Task: estimate the PBE0-D3(BJ)//ωB97X-D3(BJ) result for gaseous FeCl2(CO)3 (name: tricarbonyldichloroiron) (remark: not checked against measurements; a ground state's spin is unsure).
Answer: vertical ionization energy 8.94 eV, adiabatic ionization energy 8.64 eV, vertical electron affinity 1.60 eV and adiabatic electron affinity 2.84 eV

Q: What does PBE0-D3(BJ)//ωB97X-D3(BJ) give for gaseous SnCl2Br (name: bromodichlorotin) (remark: not checked against measurements)?
A: The vertical ionization energy is 9.39 eV, the adiabatic ionization energy is 8.54 eV, the vertical electron affinity is 3.23 eV, the adiabatic electron affinity is 3.96 eV and the anion vertical detachment energy is 4.37 eV.

Task: estimate the B2GP-PLYP-D3(BJ)//ωB97X-D3(BJ) result for gaseous TiOI (name: iodooxotitanium) (remark: not checked against measurements).
Answer: vertical ionization energy 8.01 eV, adiabatic ionization energy 7.62 eV and adiabatic electron affinity 1.53 eV

Q: What does CCSD(T)//ωB97X-D3(BJ) give for gaseous PF2Br (name: bromodifluorophosphine)?
A: The vertical ionization energy is 10.96 eV.